A sheet of SiS2 [P21/c] (2 layers) was studied in HSE06@PBE, where its CBM depth below vacuum equals 2.89 eV.